Simulation summary

Q: What does LDA give for Mo2W3N5 (P-6m2) (-0.8% uniaxial strain parallel to [11-20])?
A: The density of states within about 0.2 eV of the Fermi level is 0.542 states/eV per atom.